First-principles data

Compound, Symmetry, Functional, Result, lab value
InKSe2(100) surface, No. 140, r²SCAN+rVV10, surface energy 0.3 J m-2, -
LiGaO2, P4/nmm, DFT (r2SCAN), ρ 4.73 g/cc; cohesive energy 4.46 eV per atom, "LiGaO2 (orthorhombic, Pna21): density = 4.17 g/cm³ (single crystal)"